Simulation summary

DD-PBE0 on HSE06 geometries gives Hf on Al's site next to Ti on Al's site in wurtzite AlN (P63mc) (charge +1, spin 1/2, about Cs symmetry, nucleus: Al with 4 N at 1.87 to 1.90 Å, 3.17 Å from the atom with the most spin, mean of 2 alike) (remark: the isotropic part lacks core polarization) a ²⁷Al isotropic hyperfine coupling constant of 9.30 MHz and a ²⁷Al dipolar hyperfine coupling b (A∥ = a_iso + 2b) of 0.92 MHz. DFT-HSE06 gives the Ga_Al-C_Al associate in sapphire (alumina) (charge +2, spin 1/2, about C1 symmetry, nucleus: Al with 6 O at 1.83 to 1.97 Å, 1.86 Å from the atom with the most spin) (remark: the isotropic part lacks core polarization) a ²⁷Al isotropic hyperfine coupling constant of -26.8 MHz and a ²⁷Al dipolar hyperfine coupling b (A∥ = a_iso + 2b) of 1.19 MHz.